r2SCAN+rVV10 run on low-cristobalite SiO2(101) carrying 4.9 single (Q³) SiOH groups per 100 Å², reaction O-GaMe2* + OH → O-GaMe(CH2)* + H2O (hydrogen abstraction by a radical; following O-H* + GaMe3 → O-GaMe2* + CH4; the grafted Ga is bonded to one O and one OH of the surface), in-plane supercell area of 1.63 nm² finished: theoretical gap of the thin slab with its surface states (before the step) = 5.27 eV, theoretical gap of the thin slab with its surface states (after the step, with any gaseous product gone) = 3.11 eV
HSE06 on r2SCAN geometries run on amorphous In-Zn oxide (In:Zn = 5:1), O atom (bonded to 4 In; 3.91 Å from the defect) at interstitial H (charge +1; as a hydroxyl; nearest metals In at 2.5 Å, In at 2.6 Å, In at 2.7 Å, In at 2.8 Å and Zn at 2.9 Å) (remark: such values missed their lab check; a learned potential made the glass) finished: quadrupole coupling C_Q of ¹⁷O = 2.31 MHz
r2SCAN with half a core hole run on amorphous In-Ga oxide (In:Ga = 3:1), O atom (neighbours Ga at 1.81 Å (which has 4 O), In at 2.09 Å (6 O), In at 2.13 Å (5 O)), defect-free, quenched sample 6, 1 eV broadening, energy scale calibrated to ZnO's measured peak (remark: not checked against measurements; a learned potential made the glass) finished: peak cross-section of the O K-edge absorption (1st of 5 peaks) = 1.18 Mb, peak cross-section of the O K-edge absorption (2nd of 5 peaks) = 0.88 Mb, peak cross-section of the O K-edge absorption (3rd of 5 peaks) = 0.99 Mb, peak cross-section of the O K-edge absorption (4th of 5 peaks) = 0.64 Mb, peak cross-section of the O K-edge absorption (5th of 5 peaks) = 0.54 Mb
ωB97M-V//r2SCAN+rVV10 run on β-ZrF4(100) with one additional formula unit of ZrF4, reaction Zr(tfac)* + 3 F* → ZrF3(tfac)(g) (tfac = trifluoroacetylacetonate) at the added Zr atom (originally bonded to 6 F), surface area of 1.54 nm² per cell (remark: not checked against measurements) finished: desorption energy of the etch product = 2.66 eV
r2SCAN+rVV10 run on clean (110) face of InP, reaction Te (adatom) + P (top layer) → Te (top layer) + P (adatom) (an adatom's exchange into the top layer), A = 1.47 nm² per surface cell (remark: not checked against measurements) finished: activation barrier = 1.04 eV, reverse barrier = 0.75 eV
LAK on r2SCAN geometries run on amorphous In-Ga oxide (In:Ga = 2:1), O atom (bonded to 2 In and 1 Ga; 3.16 Å from the defect) at an O vacancy holding two H (charge +2; as one H on metal and a hydroxyl; the missing O was bonded to 2 In and 2 Ga; nearest metals Ga at 1.9 Å, In at 2.2 Å, In at 2.3 Å, Ga at 3.3 Å and Ga at 3.5 Å) (remark: such values missed their lab check; a learned potential made the glass) finished: quadrupole coupling C_Q of ¹⁷O = 3.22 MHz
r2SCAN ΔSCF run on 4H-carborundum, Si_{C}–F_{C}, 4H polytype, charge +1, on the C site with 4 Si at 1.89 Å, atom: Si with 4 Si at 2.17 to 2.21 Å, part of the defect (remark: such values missed their lab check; the frozen core may make Si's shifts 10 to 20% too large) finished: core-level Si 2p binding-energy shift (relative to the mean over Si's sites in the perfect crystal) = -2.42 eV, initial-state part of the Si 2p shift (relative to the mean over Si's sites in the perfect crystal) = -2.06 eV, final-state (screening) part of the Si 2p shift (relative to the mean over Si's sites in the perfect crystal) = -0.36 eV
rev-vdW-DF2//r2SCAN+rVV10 run on initially bare Cu(100), after adsorbing 15.8 S per nm², reaction 1/2 S2(g) → S(surface), 1.01 nm² cell (remark: r2SCAN+rVV10 missed its lab check; a rebuilt layer, which a real surface needn't reach) finished: mean reaction energy (from zero up to this coverage) = -1.53 eV, mean reaction energy (from 11.8 per nm² up to this coverage) = -1.12 eV
LDA + Landauer transport run on Mn-containing Σ7 (0001) CSL twist boundary in hcp Ru, taking the place of ruthenium atoms, 0.75 solute atoms per square nanometre (remark: the same calculation in r2SCAN missed its lab check on pure metals' clean boundaries; what a magnetic solute adds depends strongly on the functional; may not be converged) finished: specific resistance of one spin channel alone (spin up) = 1.25 fΩ m², specific resistance of one spin channel alone (spin down) = 1.29 fΩ m²
DD-PBE0 on HSE06 geometries run on alpha-aluminum(III) oxide [R-3c], Zr_{Al}–La_{Al}, charge -1, spin 1, about C1 symmetry, nucleus: Al with 6 O at 1.83 to 2.03 Å, 3.53 Å from the atom with the most spin finished: quadrupole coupling eQVzz/h of ²⁷Al = -8.05 MHz, net spin on the atom (in its Voronoi cell) = 0.004 electrons
HSE06 on r2SCAN geometries run on amorphous In-Ga-O with In:Ga = 1:1, O atom (of those within 4 Å) whose 1s level changes most at an O vacancy (charge +2) (remark: such values missed their lab check; a learned potential made the glass; some sites aren't minima in HSE06; some sites include a lasting rearrangement of the glass) finished: size of the quadrupole coupling C_Q of ¹⁷O (mean over the 3 sites where it's bonded to 3 In) = 5.08 MHz, size of the quadrupole coupling C_Q of ¹⁷O (mean over the 9 sites where it's bonded to 3 In and 1 Ga) = 2.79 MHz, size of the quadrupole coupling C_Q of ¹⁷O (mean over the 3 sites where it's bonded to 4 In) = 2.33 MHz, size of the quadrupole coupling C_Q of ¹⁷O (mean over the 9 sites where it's bonded to 1 In and 2 Ga) = 4.72 MHz
r2SCAN run on O vacancy in the vicinity of the a-SiO2/a-La2O3 interface, layer: amorphous La2O3, distance from interface 2: 2.9 Å, bonded atoms: 4 La (remark: one site in one model; shallow levels aren't counted; includes a wider rearrangement of the stack; the carrier is trapped on other atoms nearby; a lower structure may be missing) finished: stable charge with the Fermi level at the VBM of amorphous La2O3 = 2 e, stable charge with the Fermi level at the CBM of amorphous La2O3 = 0.00 e
ωB97M-V/SMD//B3LYP-D4 with no outer waters run on aqueous conversion of [Cu(C2H4NO2)3]⁻ (distorted square pyramidal, doublet, ligand bound by 3 amine N and 2 carboxyl O) to [Cu(C2H4NO2)3(H2O)]⁻ (square pyramidal, doublet, ligand bound by 3 amine N and 1 carboxyl O), balanced by liquid water; ligand, in any protonation state: glycinate (remark: not checked against measurements) finished: standard Gibbs energy change at 25 °C = 20.1 kJ/mol
LDA run on ferroelectric Pca21-phase ZrO2 with uncompensated V_O (1.56% of O sites), (111) film, 0% biaxial strain, Zr32O63 supercell, uniform polarization reversal via the tetragonal phase (remark: not checked against measurements) finished: switching barrier = 39.4 meV per formula unit, energy of the reversed state relative to the start, with the dopants left in place = 0.2 meV per formula unit, spontaneous polarization (half the charge switched along c) = 57.6 μC/cm²
harmonic transition-state theory on RPBE//rev-vdW-DF2 run on the reaction CHCHCO* → CHCHC* + O* on Ir(100) finished: log10 of the forward rate constant in s⁻¹ (200 °C) = 0.6, log10 of the forward rate constant in s⁻¹ (300 °C) = 2.6, log10 of the forward rate constant in s⁻¹ (400 °C) = 4.0, log10 of the backward rate constant in s⁻¹ (300 °C, per site at unit coverages) = 5.7
optB88-vdW//rev-vdW-DF2 run on the reaction Hf(NH2)Cl* → Hf(HCl)(NH)* on Hf/N-terminated HfN(100) (remark: the same calculation in rev-vdW-DF2 missed its lab check) finished: activation barrier from the adsorbed reactant = 3.60 eV
HSE06 on r2SCAN geometries run on amorphous In-Ga-Zn oxide (In:Ga:Zn = 3:1:1), O atom (neighbours Zn at 2.00 Å (which has 4 O), In at 2.10 Å (6 O), In at 2.17 Å (3 O); 2.48 Å from the defect) at an O vacancy with one H 2.7 Å away (charge -1; as H on metal; the missing O was bonded to 4 In; the metals nearest to the vacant site are In at 1.9 Å, In at 2.3 Å, In at 2.6 Å, In at 2.7 Å and In at 2.8 Å) (remark: such values missed their lab check; a learned potential made the glass; it may ionize in a larger cell; metals trap two of the electrons, and in HSE06 such forms are almost never as stable as charge +1) finished: quadrupole coupling C_Q of ¹⁷O = 5.33 MHz, field-gradient asymmetry η = 0.85
HSE06 run on interface-adjacent O interstitial in the Al2O3/GaN(0001) heterostructure, 2.2 Å into the GaN from interface 1, the Ga face, (0001), of GaN against Al2O3, bonded to 4 Ga at charge +2, bonded to 3 Ga at charge -2, Fermi level at the VBM of GaN, against O2 molecules (remark: one site in one model; not checked against measurements) finished: formation energy (charge 0) = 1.31 eV, formation energy (charge -1) = 4.70 eV
r2SCAN+rVV10 run on hydroxylated monoclinic HfO2(-111) with terminal and bridging OH densities of 2.3 and 2.3 nm⁻² respectively, band of the wag of CH2 bonded to two C (mixed with the bend of CH bonded to two C and Ru; C-C stretch of CH bonded to two C and Ru; one mode per cell) at the reacting site after the step O-H* + Ru(EtCp)(dmpd) → O-Ru(EtCp)* + Hdmpd (dmpd = 2,4-dimethylpentadienyl), in-plane cell area of 1.3 nm² (remark: the product may have lower forms) finished: share of the named motion in the band = 31 %
r2SCAN+rVV10//rev-vdW-DF2 run on the reaction NH3* + Br* → NH2* + HBr* on Al-terminated D023-ZrAl3(110) (remark: the same calculation in rev-vdW-DF2 missed its lab check) finished: activation barrier from the separately adsorbed reactants = 1.72 eV
r2SCAN run on MgO (magnesium monoxide), F_{O}–B_{Mg}, charge state -1, C1 symmetry, close to Cs finished: bond length B-O (at the defect) = 1.418 Å, mean distance from F to 2 Mg neighbours (for the defect's F) = 1.901 Å, net spin moment = 1 μB
HSE06-D3(BJ)//r2SCAN+rVV10 with a CCSD(T) cluster correction run on β-Si3N4(0001) with 6.0 NH2 and 6.0 NH per nm², reaction N-SiH2(NHtBu)* + H → N-SiH2* + tBuNH2 (ligand's removal by a hydrogen atom; following N-H* + SiH2(NHtBu)2 → N-SiH2(NHtBu)* + tBuNH2; the grafted Si is bonded to one NH of the surface), 1.50 nm² cell (remark: not checked against measurements; includes a rearrangement after desorption; the saddle covers only part of the step) finished: overall barrier (largest rise from any state to a later one, desorption included) = 0.57 eV
BEEF-vdW on rev-vdW-DF2 geometries run on bare Co(0001), ordered monolayer of the alkyne C12H5F17 (R-C≡CH → RCC* + ½ H2, R = 1H,1H,2H,2H-perfluorodecyl), 3.17 molecules per nm², 1 per cell (remark: this kind of calculation missed its lab check; such changes were mostly too negative) finished: change in work function on coating = 0.25 eV
r2SCAN+rVV10 run on shorted capacitor of polar (Pca21) Hf0.5Zr0.5O2 (001) on Ti-ended TiN(111) and under Mo(110), 8 cation planes thick, ordered alloy, rock-salt TiN and bcc Mo strained to fit the film, abrupt single-domain model, polarization counted from cubic fluorite, polarized toward the top interface, at the interface that the polarization points toward (remark: not checked against measurements) finished: areal density of contacts from the film's Hf to the electrode's Mo = 13.9 per nm², shortest length of contacts from the film's Hf to the electrode's Mo = 2.80 Å, mean length of contacts from the film's Hf to the electrode's Mo = 3.25 Å